## amorphous gallium zinc oxide with an atomic Ga:Zn ratio of 1:1, O atom (bonded to 3 Ga at 1.86 to 1.89 Å), defect-free, quenched sample 6
LAK on r2SCAN geometries results
remark: such values missed their lab check; a learned potential made the glass
nuclear quadrupole coupling constant C_Q of ¹⁷O: 5.57 MHz

## non-crystalline In–Ga–Zn oxide with [In]:[Ga]:[Zn] = 1:3:2, O atom (bonded to 1 Ga and 3 Zn at 1.87 to 2.15 Å), defect-free, quenched sample 6
LAK on r2SCAN geometries results
remark: such values missed their lab check; a learned potential made the glass
nuclear quadrupole coupling constant C_Q of ¹⁷O: 2.50 MHz

## InGaZnO4 (amorphous), O atom (bonded to 2 In and 2 Zn; 2.70 Å from the defect) at interstitial H (charge -1; as H on metal; nearest metals In at 1.8 Å, In at 2.2 Å, Zn at 2.4 Å, Ga at 3.1 Å and Ga at 3.3 Å)
HSE06 on r2SCAN geometries results
remark: such values missed their lab check; a learned potential made the glass; usually not the lowest form at this charge; includes a lasting rearrangement of the glass
nuclear quadrupole coupling constant C_Q of ¹⁷O: 1.58 MHz

## non-crystalline In–Ga–Zn oxide with [In]:[Ga]:[Zn] = 5:1:3, O atom (bonded to 3 In and 1 Zn; 2.77 Å from the defect) at an O vacancy holding one H (charge -1; as H on metal; the missing O was bonded to 3 In and 1 Zn; nearest metals In at 1.6 Å, In at 2.0 Å, Zn at 2.1 Å, In at 2.7 Å and In at 3.4 Å)
LAK on r2SCAN geometries results
remark: such values missed their lab check; a learned potential made the glass; it may ionize in a larger cell; metals trap two of the electrons, and in HSE06 such forms are almost never as stable as charge +1; the sign means little, as η is near 1
nuclear quadrupole coupling constant C_Q of ¹⁷O: -2.44 MHz